Computed values

compound  space group  case  theory  result
Ta₄VMo  I4/mmm, No. 139  -  MACE-MPA-0 (machine-learned potential)  mean atomic volume 17 Å3/atom
MnCu4S5  I-4  (100) surface, 16.2 Å film  BEEF-vdW  density of states within about 0.2 eV of the Fermi energy 0.449 states/eV per atom; degree of spin polarisation around E_F 39.19 %; maximum spin magnetic moment on a single atom 1.940 μ_B